Within r²SCAN-D4/SMD//B3LYP-D4, aqueous-phase scission of the germanium–selenium bond in GeH$_2$(OH)-SeGeH$_3$ (a molecular model for GeSe) by HCl (associative mechanism, 3 additional explicit waters, preformed etchant complex at 1 mol/L) (remark: this method missed its lab check) is found to have an effective activation Gibbs energy at 25 °C (maximum rise above the lowest preceding minimum, reactants included) of 58.8 kJ mol⁻¹ and a log10 k (Eyring, per bond, k in s⁻¹, 25 °C, 1 M preassociated etchant) of 2.5.
Within PBE0-D3(BJ)/SMD//B3LYP-D4, the aqueous cleavage of the In-N bond of InF2(H2O)-NHIn(OH)2(H2O) (a cluster model of InN) by F⁻ (3 further explicit waters, etchant at 1 mol/L, a path on which the metal first binds the new group) (remark: this method missed its lab check; the metal has fewer neighbors than in many solids, so may react far more easily than its film; the metal may hold too few waters; ωB97M-V's barriers on metals are below measured ones; forms with a further bridge, which can be much lower, were left out) is found to have an effective activation Gibbs energy at 25 °C (maximum rise above the lowest preceding minimum, reactants included) of 74.2 kJ mol⁻¹ and a log10 of the pseudo-first-order Eyring rate constant per bond in s⁻¹ at 25 °C and 1 mol/L etchant of -0.2.
Within LC-ωPBE-D3(BJ)/SMD//B3LYP-D4, the oxidative attack of H$_2$O$_2$ on the Si–Ge bond of the SiF$_3$–Ge(GeH$_3$)$_3$ cluster model of SiGe in water (reactants plus 3 explicit H2O, etchant conc. 1 M, multistep oxidative route) (remark: this method missed its lab check; ωB97M-V's barriers for Ge and SiGe are far above those from measured etch rates) is found to have an effective activation Gibbs energy at 25 °C (maximum rise above the lowest preceding minimum, reactants included) of 87.1 kJ mol⁻¹ and a log10 of the pseudo-first-order Eyring rate constant per bond in s⁻¹ at 25 °C and 1 mol/L etchant of -2.5.
OH⁻ attack on a TaO(OH)$_2$-OTaO(OH)$_2$ cluster representing Ta$_2$O$_5$ with Ta–O bond rupture in aqueous medium (1 M etchant, +2 explicit H2O, hydrolytic cleavage) was studied in LC-ωPBE-D3(BJ)/SMD//B3LYP-D4 (remark: this method missed its lab check; rough, as its top isn't a saddle; the metal has fewer neighbors than in many solids, so may react far more easily than its film; the metal may hold too few waters; ωB97M-V's barriers on metals are below measured ones; forms with a further bridge, which can be much lower, were left out), where its effective activation Gibbs energy at 25 °C (maximum rise above the lowest preceding minimum, reactants included) equals 47.9 kJ mol⁻¹ and its log10 of the pseudo-first-order Eyring rate constant per bond in s⁻¹ at 25 °C and 1 mol/L etchant equals 4.4.